Calculated properties

Task: estimate the LAK on r2SCAN geometries result for an In atom (bonded to 5 O; to 6 O without the defect; 2.09 Å from the defect) at an O vacancy holding one H (charge +1; as H on metal; the missing O was bonded to 2 In and 1 Ga; nearest metals Ga at 1.9 Å, In at 2.1 Å, In at 2.5 Å, Ga at 3.5 Å and In at 3.5 Å) in a-InGaZnO4 (cooling rate 270 K/ps) (remark: such values missed their lab check, which had only other elements; a learned potential made the glass).
Answer: indium-115 quadrupolar coupling C_Q 320 MHz